Calculated properties

We ran r2SCAN meta-GGA on monoclinic Pd2Pb2SeS in P21 (4/4 SL) and found that its density is 9.449 g/cm³, its mean distance to the nearest neighbour is 2.573 Å, its lattice constant a is 6.269 Å, its lattice constant b is 6.448 Å, its lattice constant c is 12.84 Å and its β of the conventional cell is 90.02 °.